First-principles data

formula & symmetry & functional & remark & net magnetization [μB per atom] \\
\hline
Cs$_2$SnO$_{12}$H$_6$ (cesium hexahydroperoxostannate) & P$\bar{3}$, no. 147 & r²SCAN+rVV10 & - & 0.00 \\
HgAg$_2$GeSe$_2$S$_2$ & C2, no. 5 & HSE06+D3 & - & 0.00 \\
RuHf$_7$Ba$_{16}$O$_{32}$ & P4/mmm, no. 123 & DFT (PBEsol) & the magnetic order is undecided & 0.04 \\
Sc$_3$Si$_6$N$_{11}$ & P4bm, no. 100 & r²SCAN+rVV10 & - & 0.00 \\
Sc$_5$CN$_4$ & I4/m, no. 87 & r²SCAN+rVV10 & - & 0.00 \\
HP-SnPtLa & - & r²SCAN+rVV10 & - & 0.00 \\
Na$_2$K$_4$Si$_6$O$_{15}$ & C2/c, no. 15 & DFT (r2SCAN) & - & 0.00 \\
NiFeV$_6$ & Pm$\bar{3}$, no. 200 & DFT (r2SCAN) & - & 0.00 \\
Ga$_5$Rh & I4/mcm, no. 140 & DFT (r2SCAN) & - & 0.00 \\
Mg$_2$SeS & I$\bar{4}$2d, no. 122 & r²SCAN+rVV10 & - & 0.00 \\
Rb$_3$LiNb$_4$P$_8$O$_{32}$ & P1, no. 1 & hybrid DFT (HSE06) & - & 0.00 \\
Pd$_4$SiSb & Pnma, no. 62 & r²SCANh & - & 0.00 \\
Cd3BeTe4 & P-43m & hybrid DFT (HSE06) & - & 0.00 \\
Cd2SnSe4 & I-4 & r²SCAN+rVV10 & - & 0.00 \\
AlO(HNO$_3$)$_{13}$(XeF$_2$)$_{16}$(NO$_3$)$_2$(OH)·H$_2$O & Cm, no. 8 & r²SCAN+D4 & the magnetic order is undecided & 0.02 \\
Pb8ThTi7O32 & Fmm2 & hybrid DFT (HSE06) & - & 0.00 \\
Nb3Te4S2 & C2/m & r²SCAN+D4 & - & 0.00 \\
SnMg$_2$GeN$_4$ & Pmn2$_1$, no. 31 & r²SCAN+rVV10 & - & 0.00 \\
IrAgTe$_4$ & P2/m, no. 10 & r²SCAN+rVV10 & - & 0.00 \\
Ti$_2$GeO$_6$ & P$\bar{3}$1m, no. 162 & DFT (r2SCAN) & - & 0.00 \\
Cu$_6$Ba$_2$As$_3$ & P$\bar{6}$2m, no. 189 & DFT (r2SCAN) & - & 0.00 \\
BiNiHf & F$\bar{4}$3m, no. 216 & DFT (r2SCAN) & - & 0.00 \\
Hf$_4$LiN$_5$ & I4/m, no. 87 & r²SCAN+rVV10 & - & 0.00 \\
stannite HgCu$_2$GeTe$_4$ & - & r²SCANh & - & 0.00 \\